Calculated properties

Compound & Space group & System & Theory & Remark & Result \\
\hline
bixbyite In2O3 & Ia-3 & Ir on In's site, S6-symmetric In site, charge +1, 1 unpaired electron & HSE06 & - & minimum principal value of the onsite force-constant tensor Φ_ii of the iridium atom 29.9 eV/Å²; on-site force constant of Ir along the intermediate principal axis 40.3 eV/Å²; maximum principal value of the onsite force-constant tensor Φ_ii of the iridium atom 42.7 eV/Å² \\
the reaction SiF2N(CH3)2* → N(CH3)2* + SiF2* on Si-terminated HfSi(210) (axes b < c < a) & - & - & RPBE//rev-vdW-DF2 & not checked against measurements & reaction energy with each species adsorbed separately 0.39 eV \\
CaF2(111) & - & reaction Ca(NMe2)* + F* → Ca vacancy + CaF(NMe2)(g) at a top Ca atom (originally bonded to 7 F), 1.52 nm² cell & r2SCAN+rVV10 & not checked against measurements & ΔE_des of the etch product 6.01 eV \\
aqueous ligand exchange [Pt(H2O)4]²⁺ + I⁻ → [PtI(H2O)3]⁺ + H2O & - & - & ωB97M-V/SMD//B3LYP-D4 with 12 explicit outer waters plus a DLPNO-CCSD(T) correction found without them & the same calculation in ωB97M-V/SMD missed its lab check; the method's mean absolute error on like measurements is 2.3 log units & common logarithm of the equilibrium binding constant at 25 °C 9.5 \\